DFT results

Crystal & Symmetry & System & Method & Mean lateral strain ε$_{lat}$ [%] \\
\hline
tetragonal Ba$_{2}$S$_{3}$ & I4$_{1}$md & uniaxial strain ∥ [001]: +4.5% & DFT-PBEsol & -1.721 \\
tetragonal GeScSbSe$_{4}$ & I-4m2 & uniaxial strain ∥ [001]: +2.4% & DFT-PBEsol & -0.148 \\
rhombohedral In$_{4}$NP$_{3}$ & R3m & uniaxial strain ∥ [1-100]: -2% & DFT-PBE & 0.599 \\
trigonal Mg$_{8}$S$_{7}$Se & P3m1 & uniaxial strain ∥ [0001]: +0.5% & DFT-PBEsol & -0.149 \\
hexagonal TiBaS$_{3}$ & P6$_{3}$/mmc & uniaxial strain ∥ [1-100]: +0.5% & DFT-PBE & -0.119 \\
tetragonal WAu$_{2}$S$_{4}$ & P-42m & uniaxial strain ∥ [110]: -1.5% & PBE+D3(BJ) & 0.555 \\
TiCo2Al & P4/mmm & -3% uniaxial strain along [001] & DFT-PBEsol & 0.980 \\
hexagonal ReSnS$_{4}$ & P-6m2 & uniaxial strain ∥ [1-100]: +1.5% & PBE+D3(BJ) & -0.503 \\
HfZr4C2N3 & R-3m & +2.4% uniaxial strain along [0001] & DFT-PBE & -0.526 \\
hexagonal GaTlSSe & P-6m2 & uniaxial strain ∥ [1-100]: +1% & PBE+D3(BJ) & -0.272 \\
tetragonal Co$_{8}$NbTi$_{3}$ & P-4m2 & uniaxial strain ∥ [110]: -1% & DFT-PBEsol & 0.320 \\
Li2MgMn3O8 & R-3m & -1.2% uniaxial strain along [0001] & DFT-PBEsol & 0.209 \\